Pb2ZrTiO6 (R3m), Fe on Pb's site, on the 3a site with 9 O neighbours at a mean 2.77 Å
functional: r²SCAN
remark: a lower state may be missing
number of unpaired electrons in the +3 charge state: 3
number of unpaired electrons in the +2 charge state: 4
number of unpaired electrons in the +1 charge state: 3
number of unpaired electrons in the 0 charge state: 4
number of unpaired electrons in the -1 charge state: 3
number of unpaired electrons in the -2 charge state: 2

ordered Mg₀.₇₅Cd₀.₂₅Te (P4̄3m), W(Mg) defect, alloy with ordered site occupancies
functional: r²SCAN+rVV10
remark: the spin is unsure
number of unpaired electrons in the +2 charge state: 2
number of unpaired electrons in the +1 charge state: 3
number of unpaired electrons in the -1 charge state: 5
m_loc(W), q = +2, PAW-sphere projection: 1.67 μB
m_loc(W), q = +1, PAW-sphere projection: 2.41 μB
m_loc(W), q = -1, PAW-sphere projection: 3.48 μB

ordered Ga₀.₂₅Al₀.₇₅P (P4̄3m), Pd(Ga) defect, alloy with ordered site occupancies
functional: r²SCAN
remark: the spin is unsure
number of unpaired electrons in the +2 charge state: 1
number of unpaired electrons in the -2 charge state: 1
m_loc(Pd), q = +2, PAW-sphere projection: 0.23 μB
m_loc(Pd), q = -2, PAW-sphere projection: 0.37 μB

zinc-blende CdTe, K(Cd) defect
functional: r²SCAN+rVV10
number of unpaired electrons in the 0 charge state: 1
number of unpaired electrons in the -1 charge state: 0.0

ZrSiO4 (I41/amd), interstitial N
functional: r²SCAN
remark: the spin is unsure; a lower state may be missing; the guest may have taken a host atom's site
number of unpaired electrons in the -3 charge state: 0.0

zinc-blende BN, Pt(B) defect
functional: r²SCAN
remark: the spin is unsure
number of unpaired electrons in the +3 charge state: 0.0
number of unpaired electrons in the +2 charge state: 1
number of unpaired electrons in the 0 charge state: 3
number of unpaired electrons in the -1 charge state: 2
number of unpaired electrons in the -2 charge state: 1
number of unpaired electrons in the -3 charge state: 0.0

zinc-blende ZnTe, vanadium atom occupying a zinc lattice site
functional: r²SCAN+rVV10
number of unpaired electrons in the +1 charge state: 2
number of unpaired electrons in the 0 charge state: 3
number of unpaired electrons in the -1 charge state: 4
m_loc(V), q = +1, PAW-sphere projection: 2.07 μB
m_loc(V), q = 0, PAW-sphere projection: 2.54 μB
m_loc(V), q = -1, PAW-sphere projection: 2.87 μB

3R-MoS2 (R3m), Br on S's site, on the 3a site with 3 Mo neighbours at a mean 2.40 Å
functional: r²SCAN+rVV10
remark: the spin is unsure
number of unpaired electrons in the +1 charge state: 0.0
number of unpaired electrons in the 0 charge state: 1
number of unpaired electrons in the -1 charge state: 2
m_loc(Br), q = 0, PAW-sphere projection: 0.05 μB
m_loc(Br), q = -1, PAW-sphere projection: 0.09 μB